DFT results

Formula  System  Functional  Remark  Formation energy E^f[X^q] of the lowest-energy site, q = +1 [eV]  Formation energy at the most stable site in charge state -1 (hydride only at charge -1) [eV]
interstitial H in amorphous In2O3  180-atom sample no. 6, Fermi level at the conduction band minimum, against ½H2  DD-PBE0  a learned potential made the glass; not checked against measurements  -1.37  0.63